| Compound | System | Functional | Remark | CTL (+1/0) referenced to the VBM of single-layer MoS2 [eV] |
|---|---|---|---|---|
| H interstitial near the amorphous SiO2/monolayer MoS2 interface | on the a-SiO2 side, 5.1 Å from interface 2, bonds: 1 O at charge +1, 1 Si at charge -1 | r2SCAN+rVV10 | one site in one model; one charge is only metastable; its depth differs with its charge; the same calculation in HSE06 missed its lab check | 2.10 |